We ran PBEsol on a neutral vacancy on the Cr sublattice (V_Cr) in AuCrPt6 [P4/mmm] (32-atom cell) (remark: doubtful) and found that its net spin moment of the cell is 5.639 μB.
We ran TASK on a neutral vacancy on the Cr sublattice (V_Cr) in Cr3FeMn2O8 [R-3m] (28-atom cell) (remark: doubtful: the moment doesn't fit the electron count, so bands are partly filled on this k-mesh) and found that its net spin moment of the cell is 2.109 μB and its largest spin moment on one atom is 4.498 μB.
When Ag substituting for Co in Ba2UCoO6 [Fm-3m] (1 in 4) is calculated with PBEsol, the net spin moment of the cell is 10 μB and the largest spin moment on one atom is 2.539 μB.
When a neutral Sb-on-Zn antisite in Cs2K2ZnSb2 [R-3m] (28-atom cell) is calculated with PBEsol, the net spin moment of the cell is 1 μB and the largest spin moment on one atom is 0.177 μB.